First-principles data

We ran r2SCAN on SmPtSn intermetallic [P-62m] (remark: metallic, and in good metals electrons carry most of the heat) and found that its κ_e (Wiedemann–Franz, 300 K) is 21 W m-1 K-1, its bulk/shear modulus ratio is 2.04, its v_l is 4.06 km s⁻¹, its S-wave velocity V_S is 2.21 km s⁻¹, its average sound speed v_avg is 2.47 km s⁻¹, its Debye characteristic temperature is 261 K and its κ_L,min is 0.59 W m-1 K-1.

We ran r2SCAN on LaScMg6 intermetallic [P4/mmm] (remark: metallic, and in good metals electrons carry most of the heat) and found that its κ_e (Wiedemann–Franz, 300 K) is 35 W m-1 K-1, its bulk/shear modulus ratio is 1.40, its v_l is 5.35 km s⁻¹, its S-wave velocity V_S is 3.24 km s⁻¹, its average sound speed v_avg is 3.58 km s⁻¹, its Debye characteristic temperature is 367 K and its κ_L,min is 0.78 W m-1 K-1.

We ran r2SCAN on Nb7Ru6B8 [P6/m] (remark: metallic, and in good metals electrons carry most of the heat) and found that its κ_e (Wiedemann–Franz, 300 K) is 9.6 W m-1 K-1, its bulk/shear modulus ratio is 1.71, its v_l is 7.55 km s⁻¹, its S-wave velocity V_S is 4.33 km s⁻¹, its average sound speed v_avg is 4.81 km s⁻¹, its Debye characteristic temperature is 631 K and its κ_L,min is 1.8 W m-1 K-1.

We ran r2SCAN on Ta2NbSb (tantalum niobium antimonide) [P4_2/mmc] (remark: metallic, and in good metals electrons carry most of the heat) and found that its κ_e (Wiedemann–Franz, 300 K) is 12 W m-1 K-1, its bulk/shear modulus ratio is 2.13, its v_l is 4.91 km s⁻¹, its S-wave velocity V_S is 2.64 km s⁻¹, its average sound speed v_avg is 2.95 km s⁻¹, its Debye characteristic temperature is 333 K and its κ_L,min is 0.82 W m-1 K-1.